DFT results

We ran HSE06 on r²SCAN geometries on an O atom (bonded to 2 In and 1 Ga at 1.97 to 2.10 Å) in a-InGaZnO4 (cooling rate 3 K/ps) (undefected host, quenched structure no. 3) (remark: such values missed their lab check; a learned potential made the glass) and found that its ¹⁷O quadrupole coupling constant (C_Q) is 4.67 MHz.